Calculated properties

Formula, Symmetry, Method, Result
Au3PtLa3, "C2/m, #12", DFT-r2SCAN, mean Bader atomic volume of lanthanum 22.8 Å3; mean Bader atomic volume of platinum 25.5 Å3; mean Bader atomic volume of gold 29.7 Å3
Al12Ir7La2, "P-6, #174", DFT-r2SCAN, "optical dielectric constant (real part, 633 nm) 5.8; dielectric loss factor ε″ at 633 nm wavelength 18"